With r²SCAN, we obtain for LiLa2RuO6 (P42/n) a formation enthalpy of -2.70 eV atom⁻¹.

With r²SCAN, we obtain for intermetallic Th2Ga (I4/mcm) a formation enthalpy of -0.41 eV atom⁻¹.

With r²SCAN, we obtain for Ca3Al2Si3O12 garnet a formation enthalpy of -3.31 eV atom⁻¹. When it is measured, the formation enthalpy is -6632.8 kJ/mol (grossular, 298 K, calorimetry).

With r²SCAN, we obtain for the technetium beryllium boride Tc2Be3B (P6_3/mmc) a formation enthalpy of -0.33 eV atom⁻¹.

Calculations on the scandium hafnium boride ScHfB (P-3m1) with r²SCAN yield a formation enthalpy of -0.47 eV atom⁻¹.

Calculations on the barium cobalt oxide BaCoO3 (Pm-3m) with r²SCAN yield a formation enthalpy of -1.86 eV atom⁻¹.

Calculations on intermetallic Fe2Co4NiCu (I4/mmm) with r²SCAN yield a formation enthalpy of 0.01 eV atom⁻¹.

Calculations on double perovskite BaLaMn2O6 with r²SCAN yield a formation enthalpy of -2.81 eV atom⁻¹.

With r²SCAN+rVV10, we obtain for the potassium magnesium iodide KMgI3 (P6_3/mmc) a formation enthalpy of -1.35 eV atom⁻¹.

With GGA-PBE, we obtain for ZrTi4N5 (C2/m) a formation enthalpy of -1.68 eV atom⁻¹.

With HSEsol, we obtain for LuGeCl7 (P-3) a formation enthalpy of -1.67 eV atom⁻¹.

With DFT-LDA, we obtain for Er5Si2Sb2 (Cmce) a formation enthalpy of -0.97 eV atom⁻¹.

Calculations on Mo3SI4 (C2/m) with r²SCAN yield a formation enthalpy of -0.54 eV atom⁻¹.

Calculations on the lithium nickel iron oxide Li4Ni3Fe4O11 (P1) with r²SCAN+U yield a formation enthalpy of -1.74 eV atom⁻¹.

With r²SCAN, we obtain for the lithium yttrium manganese sulfide LiYMn2S4 (P2/m) a formation enthalpy of -1.56 eV atom⁻¹.

With r²SCAN, we obtain for the molybdenum carbide MoC (P6_3/mmc) a formation enthalpy of -0.05 eV atom⁻¹. As measured, MoC (phase not stated) has a formation enthalpy of -2 kcal/mol (298 K).

With GGA-PBE, we obtain for LaGeTe (P4/nmm) a formation enthalpy of -0.95 eV atom⁻¹.

With r²SCAN, we obtain for Ba2Cd3Bi4 (Cmce) a formation enthalpy of -0.59 eV atom⁻¹.

Calculations on Hf2O3(SeO3) (P2_1/c) with HSE yield a formation enthalpy of -2.54 eV atom⁻¹.

Calculations on the lanthanum cadmium chloride La2Cd3Cl12 (P-3) (spin polarization neglected) with r²SCAN+rVV10 yield a formation enthalpy of -2.01 eV atom⁻¹.

With r²SCAN, we obtain for intermetallic Zr5HgZn4 (R-3m) a formation enthalpy of -0.28 eV atom⁻¹.

Calculations on K2AgSbI6 (P-3) with r²SCAN+rVV10 yield a formation enthalpy of -0.85 eV atom⁻¹.

With r²SCAN, we obtain for intermetallic PdCuBe2 (P4/mmm) a formation enthalpy of -0.32 eV atom⁻¹.

With r²SCAN, we obtain for Y5Ni2Bi (I4/mcm) a formation enthalpy of -0.48 eV atom⁻¹.